Simulation summary

With SCAN, we obtain for OII-hafnium(IV) oxide a median energy of the optical transitions of 9.397 eV.